Computed values

crystal & case & method & remark & result \\
\hline
SiH3 adsorbed on the (111) surface of Rh precovered with 2.5 Me-amd per nm² & 1.57 nm² cell, Me-amd: N,N'-dimethylacetamidinate & rev-vdW-DF2 & a bond is so stretched that an adsorbate may be little more than its pieces & shortest Si–Rh bond length between adsorbate and surface 2.26 angstrom; shortest H–Rh bond length between adsorbate and surface 1.62 angstrom; longest Si-H bond length in the adsorbate 1.79 angstrom \\
SiHI2 adsorbed on Si-terminated MnP-type RhSi(011) (axes b < a < c) precovered with 4.4 CH2CHCH2 per nm² & 1.58 nm² cell & rev-vdW-DF2 & the layer rearranges into a higher form than its reference, and a lower one may exist & shortest Si–Rh bond length between adsorbate and surface 2.30 angstrom; shortest H–Rh bond length between adsorbate and surface 1.75 angstrom; shortest I–Rh bond length between adsorbate and surface 2.76 angstrom; longest I-Si bond length in the adsorbate 2.68 angstrom; internal Si-H bond length of the adsorbate 1.66 angstrom \\